Computed values

Formula & Symmetry & System & Method & net magnetic moment μ [Bohr magnetons per atom] \\
\hline
tetragonal manganese platinum germanide MnPt$_{7}$Ge$_{2}$ & I4/mmm & (1 0 0) facet, 7.9-Å-thick slab & hybrid DFT (HSE06) & 0.47 \\